Benchmark for Er2Co7B3 (P6/mmm)

Lattice constant c: calculated: PBE 12.75 Å | lab: 12.87 Å (298 K)
Lattice constant a: calculated: PBE 4.99 Å | lab: 5.006 Å (298 K); 5.013 Å (298 K); 5.022 Å (298 K)